DFT (r2SCAN) gives SrPd₄Si₂ (space group Cmmm, orthorhombic) a shear modulus G of 40 GPa and a modulus of elasticity in tension of 106 GPa. DFT (r2SCAN) gives Rb₂SeCl₆ (space group Fm3̄m, cubic) a shear modulus G of 9 GPa and a modulus of elasticity in tension of 21 GPa.